{"compound": "Rb3TlTh2Se6", "space_group": "C2/m", "method": "r2SCAN+rVV10", "mean Bader charge (Rb) [e]": 0.80, "mean Bader charge (Tl) [e]": 0.51, "mean Bader charge (Th) [e]": 2.23, "mean Bader charge (Se) [e]": -1.23}
{"compound": "Ba4AgGa3", "space_group": "Pmm2", "method": "DFT (r2SCAN)", "mean Bader charge (Ba) [e]": 1.06, "mean Bader charge (Ag) [e]": -1.12, "mean Bader charge (Ga) [e]": -1.04}
{"compound": "Ag2HfF7", "space_group": "C2/c", "method": "DFT (r2SCAN)", "mean Bader charge (Ag) [e]": 1.09, "mean Bader charge (Hf) [e]": 2.92, "mean Bader charge (F) [e]": -0.73}
{"compound": "NaPF6", "space_group": "Fm-3m", "method": "DFT (r2SCAN)", "mean Bader charge (Na) [e]": 0.93, "mean Bader charge (P) [e]": 4.02, "mean Bader charge (F) [e]": -0.82}
{"compound": "HfPdGa2", "space_group": "Cmcm", "method": "DFT (r2SCAN)", "mean Bader charge (Hf) [e]": 1.57, "mean Bader charge (Pd) [e]": -1.17, "mean Bader charge (Ga) [e]": -0.20}
{"compound": "K2NbCl6", "space_group": "P4/mnc", "method": "r2SCAN+rVV10", "mean Bader charge (K) [e]": 0.88, "mean Bader charge (Nb) [e]": 2.20, "mean Bader charge (Cl) [e]": -0.66}
{"compound": "La2MnIr2", "space_group": "Immm", "method": "DFT (r2SCAN)", "mean Bader charge (La) [e]": 1.38, "mean Bader charge (Mn) [e]": 0.41, "mean Bader charge (Ir) [e]": -1.58}
{"compound": "SrZn6Ga4", "space_group": "P-6m2", "method": "DFT (r2SCAN)", "mean Bader charge (Sr) [e]": 1.37, "mean Bader charge (Zn) [e]": 0.01, "mean Bader charge (Ga) [e]": -0.36}